Simulation summary

Crystal & Space group & System & Functional & Remark & Energy of formation [eV per atom] \\
\hline
RuGe2 & P4/mmm, no. 123 & - & OFR2 & - & -0.14 \\
ZrTiNi2Ge4 & P4mm & - & DFT (PBEsol) & - & -0.59 \\
BaCaY4O8 & F-43m & - & DFT (PBEsol) & - & -3.39 \\
InBiSe2 & C2/m, no. 12 & - & DFT (PBEsol) & - & -0.35 \\
Au3CuInBi & P3m1, no. 156 & - & HSE06 hybrid DFT & doubtful: it includes the strain energy of another functional's geometry & -0.02 \\
CdMnSSe & Pmm2, no. 25 & ferromagnetic & r2SCAN meta-GGA & doubtful: it includes the strain energy of another functional's geometry & -0.88 \\
MnNi6Zn & P4/mmm & - & DFT (PBEsol) & - & -0.11 \\
Mg3GeS2Se2 & Cmmm, no. 65 & - & DFT-LDA & doubtful: it includes the strain energy of another functional's geometry & -1.11 \\
VMoCo8 & P4/m & - & SevenNet-0 (machine-learned potential) & - & -0.13 \\
SbP3Se6 & P21/m & - & PET-OMat-S+D3(BJ) (machine-learned potential) & - & -0.04 \\
Nb2Ni7 & C2/m & - & MACE-MPA-0 (machine-learned potential) & - & -0.24 \\
Zr3Zn4Si2 & P-62m, no. 189 & - & PET-OMAD-S (machine-learned potential) & - & -0.58 \\
Zr6NiGa2 & P-62m, no. 189 & - & DFT (PBEsol) & - & -0.44 \\
CrRu2ZnGa & Pmmn, no. 59 & - & PET-OMat-S (machine-learned potential) & - & -0.07 \\
Ni2AgAl4 & R3m & - & BEEF-vdW & - & -0.17 \\
Mg2Ni8ZnAu & P-4m2, no. 115 & - & PET-OMat-S (machine-learned potential) & - & -0.13 \\
W3B4 & Immm, no. 71 & - & DFT-LDA & doubtful: it includes the strain energy of another functional's geometry & -0.31 \\
ZnSiBiSb & I212121, no. 24 & - & MACE-MPA-0 (machine-learned potential) & - & 0.13 \\
SnHgS2 & P3m1, no. 156 & - & SCAN & - & -0.32 \\
Fe5Co3 & I4/mmm, no. 139 & - & BLYP & doubtful: it includes the strain energy of another functional's geometry & -0.04 \\
NbCrMo4 & Cmmm, no. 65 & - & SevenNet-0 (machine-learned potential) & - & -0.02 \\
Y2Ni3AlGe4 & P-4m2, no. 115 & - & r²SCAN+rVV10 & - & -0.72 \\
Sr2Rh2Ru & Immm & - & DFT (PBEsol) & - & 0.03 \\
MnCo6Ga6 & Immm, no. 71 & - & r2SCAN meta-GGA & - & -0.17 \\
Pb2Hg2S3Te & Pmmm & - & HSE06 hybrid DFT & doubtful: it includes the strain energy of another functional's geometry & -0.23 \\
Ru2CoNiAl4 & Immm, no. 71 & - & DFT (PBEsol) & - & -0.68 \\
HgInBr4 & P-1, no. 2 & - & r²SCAN+rVV10 & - & -0.98 \\
HfAuAg & I4mm, no. 107 & - & RPA@r²SCAN & doubtful: it includes the strain energy of another functional's geometry & -0.27 \\
AgIn2LaBi2 & P-3m1, no. 164 & - & MACE-MPA-0 (machine-learned potential) & - & -0.23 \\
Sc2W2BC2 & P1, no. 1 & - & vdW-DF-cx & doubtful: it includes the strain energy of another functional's geometry & -0.44 \\
ScAl4N5 & Imm2, no. 44 & - & r2SCAN meta-GGA & - & -1.65 \\
C6Cl2As2S4 & P21/c, no. 14 & - & DFT-LDA & doubtful: it includes the strain energy of another functional's geometry & 0.17 \\